DFT results

Task: estimate the BEEF-vdW result for Mg$_{3}$Ru$_{2}$In$_{2}$ in R$\bar{3}$m.
Answer: formation energy -0.07 eV/atom

Task: estimate the PBEsol+D3(BJ) result for Mg3Al2P4 in C2/c (remark: doubtful: it includes the strain energy of another functional's geometry).
Answer: formation energy -0.55 eV/atom

Q: What does r²SCAN+D3(BJ)-ATM give for TiPd5Si in P4/mmm?
A: The formation energy is -0.70 eV/atom.

Q: What does GGA-PBEsol give for Au$_{2}$NbSe in R$\bar{3}$m?
A: The formation energy is 0.28 eV/atom.

Q: What does PET-OMat-S (machine-learned potential) give for Co$_{2}$Se$_{3}$ in R$\bar{3}$?
A: The formation energy is -0.28 eV/atom.

Experiment gives NiAs (P63/mmc) a formation enthalpy of -73.3 kJ/mol (298.15 K).
Task: estimate the rSCAN result for niccolite (NiAs) (remark: doubtful: it includes the strain energy of another functional's geometry).
Answer: formation energy -0.30 eV/atom

Q: What does PET-OMat-S (machine-learned potential) give for HfFeNiSi2 in I-4m2?
A: The formation energy is -0.68 eV/atom.

Task: estimate the LDA result for GaCdBi$_{2}$ in Fm$\bar{3}$m.
Answer: formation energy 0.16 eV/atom

Task: estimate the optB88-vdW result for 2H-GeC (remark: doubtful: it includes the strain energy of another functional's geometry).
Answer: formation energy 0.37 eV/atom

In experiments on GaSe (phase not stated), the formation enthalpy is -161.2 kJ/mol, or -0.8354 eV/atom.
Task: estimate the RPA@r²SCAN result for GaSe in P6$_{3}$/mmc.
Answer: formation energy -0.28 eV/atom

Task: estimate the HSE result for TcPt$_{3}$O$_{6}$ in Cmmm.
Answer: formation energy -0.52 eV/atom

Q: What does r²SCAN give for Rh$_{3}$P$_{2}$ in P$\bar{4}$m2?
A: The formation energy is -0.76 eV/atom.

Q: What does GGA-PBEsol give for Ba$_{3}$LaAu$_{4}$ in P4/mmm?
A: The formation energy is -0.68 eV/atom.

Q: What does r²SCAN+D4 give for C6H5ClN2 in P-1?
A: The formation energy is -0.08 eV/atom.

Task: estimate the GGA-PBEsol result for Sr$_{3}$Cd$_{2}$Sn$_{2}$ in Immm.
Answer: formation energy -0.53 eV/atom

Task: estimate the optPBE-vdW result for CeBiO$_{2}$Te in P2$_{1}$/m.
Answer: formation energy -1.99 eV/atom

Task: estimate the r²SCAN+D3(BJ) result for BaAs$_{2}$F$_{8}$ in C2/m.
Answer: formation energy -2.78 eV/atom

Task: estimate the LDA result for MgGe2O5 in Cmcm (remark: doubtful: it includes the strain energy of another functional's geometry).
Answer: formation energy -2.19 eV/atom

Task: estimate the r²SCAN result for Zr$_{2}$TiCrN$_{4}$ in Imma.
Answer: formation energy -1.61 eV/atom

Q: What does GGA-PBEsol give for Pb4Sn2S3Se3 in Cm?
A: The formation energy is -0.51 eV/atom.

Task: estimate the SCAN result for ScCsMo$_{2}$O$_{8}$ in P$\bar{3}$m1 (remark: doubtful: it includes the strain energy of another functional's geometry).
Answer: formation energy -2.65 eV/atom

Task: estimate the PET-OMAD-S (machine-learned potential) result for InTeS in P21/c (remark: doubtful: it relaxed to a cell whose proportions differ from the given one's by over 8%).
Answer: formation energy -0.37 eV/atom

Q: What does LDA give for Pd$_{3}$In$_{4}$ in C2/m (remark: doubtful: it includes the strain energy of another functional's geometry)?
A: The formation energy is -0.36 eV/atom.

Task: estimate the r²SCAN result for La4SeS4 in C2/m.
Answer: formation energy -2.40 eV/atom